DFT results

| Compound | Symmetry | Case | Method | Remark | Result |
|---|---|---|---|---|---|
| CaIr2C2 | Fddd | - | MACE-MPA-0 (machine-learned potential) | - | lowest optical phonon at the zone centre (negative if imaginary) 60.83 cm⁻¹ |
| Pb5Se4Te | R-3m | - | GFN1-xTB (tight binding) | - | lowest optical phonon at the zone centre (negative if imaginary) -53.92 cm⁻¹ |
| BaMn2Bi2 | I4/mmm | at 0.5 GPa | SevenNet-0 (machine-learned potential) | doubtful: it relaxed to a cell whose proportions differ from the given one's by over 8% | volume 28.4 Å³ per atom |
| HfIrSn | F-43m | - | PBEsol | - | volume 20.8 Å³ per atom |